DFT results

InGaZnO4 with an amorphous structure, Zn atom (bonded to 4 O; to 5 O without the defect; 2.38 Å from the defect) at an O vacancy holding one H (charge -1; as H on metal; the missing O was bonded to 3 In and 1 Zn; nearest metals Zn at 1.5 Å, Zn at 1.7 Å, Zn at 1.8 Å, Zn at 2.4 Å and Zn at 3.2 Å)
functional: r2SCAN meta-GGA
remark: such values missed their lab check; a learned potential made the glass; metals trap two of the electrons, and in HSE06 such forms are almost never as stable as charge +1; includes a lasting rearrangement of the glass
⁶⁷Zn quadrupolar coupling constant C_Q: 26.8 MHz
quadrupolar asymmetry parameter η_Q: 0.29